Calculated properties

r²SCAN gives an O atom (bonded to 3 In and 1 Ga; to 2 In and 1 Ga without the defect; 3.62 Å from the defect) at an O vacancy (charge 0; the missing O was bonded to 2 Ga and 1 Zn; nearest metals Zn at 1.4 Å, Ga at 1.6 Å, Ga at 2.6 Å, Ga at 3.2 Å and Zn at 3.5 Å) in melt-quenched amorphous InGaZnO4 (quench rate 3 K/ps) (remark: such values missed their lab check; a learned potential made the glass) a C_Q(¹⁷O) of 3.73 MHz and an electric field gradient asymmetry parameter of 0.51.
LAK on r2SCAN geometries gives an O atom (bonded to 1 In and 3 Zn; 3.36 Å from the defect) at an O vacancy (charge 0; the missing O was bonded to 2 In, 1 Ga and 1 Zn; nearest metals Ga at 1.6 Å, In at 1.8 Å, Zn at 2.3 Å, In at 2.7 Å and In at 3.5 Å) in amorphous 5:1:6 indium-gallium-zinc oxide (remark: such values missed their lab check; a learned potential made the glass) a C_Q(¹⁷O) of 3.16 MHz.
HSE06 on r2SCAN geometries predicts that an O atom (bonded to 1 Ga and 3 Zn at 1.91 to 2.05 Å) in gallium zinc oxide (amorphous, 1 Ga per 5 Zn) (quenched, defect-free, sample ID 2) (remark: such values missed their lab check; a learned potential made the glass; the sign means little, as η is near 1) has a C_Q(¹⁷O) of -3.39 MHz.
r²SCAN gives an O atom (bonded to 2 Ga and 1 Zn; 3.84 Å from the defect) at interstitial H (charge -1; as H on metal; nearest metals Zn at 1.6 Å, Ga at 1.8 Å, Ga at 2.7 Å, Ga at 3.4 Å and Ga at 3.4 Å) in amorphous 1:4:1 indium-gallium-zinc oxide (remark: such values missed their lab check; a learned potential made the glass; usually not the lowest form at this charge) a C_Q(¹⁷O) of 5.19 MHz and an electric field gradient asymmetry parameter of 0.18.
LAK on r2SCAN geometries predicts that an O atom (bonded to 3 In and 1 Zn; 2.83 Å from the defect) at an O vacancy (charge +2; the missing O was bonded to 2 In and 1 Zn; nearest metals In at 2.1 Å, Zn at 2.2 Å, In at 2.6 Å, In at 3.3 Å and In at 3.4 Å) in amorphous 10:1:1 indium-gallium-zinc oxide (remark: such values missed their lab check; a learned potential made the glass) has a C_Q(¹⁷O) of 1.45 MHz.
HSE06 on r2SCAN geometries gives an O atom (bonded to 1 In and 2 Zn; 3.94 Å from the defect) at an O vacancy (charge 0; the missing O was bonded to 2 In and 2 Zn; nearest metals In at 1.7 Å, In at 2.2 Å, Zn at 2.2 Å, Zn at 2.6 Å and In at 3.4 Å) in amorphous 4:2:3 indium-gallium-zinc oxide (remark: such values missed their lab check; a learned potential made the glass) a C_Q(¹⁷O) of 5.24 MHz.
HSE06 on r2SCAN geometries gives an O atom (bonded to 1 Ga and 3 Zn; 2.91 Å from the defect) at interstitial H (charge -1; as a hydroxyl; nearest metals Zn at 2.3 Å, Ga at 2.5 Å, Ga at 2.5 Å, Zn at 2.6 Å and Zn at 2.8 Å) in amorphous 2:1:2 indium-gallium-zinc oxide (remark: such values missed their lab check; a learned potential made the glass; metals trap two of the electrons, and in HSE06 such forms are almost never as stable as charge +1) a C_Q(¹⁷O) of -2.72 MHz.
r²SCAN predicts that an O atom (bonded to 2 In and 2 Zn at 2.04 to 2.12 Å) in amorphous In-Zn oxide (In:Zn = 1:1) (defect-free, quenched sample 1) (remark: such values missed their lab check; a learned potential made the glass) has a C_Q(¹⁷O) of -1.96 MHz and an electric field gradient asymmetry parameter of 0.72.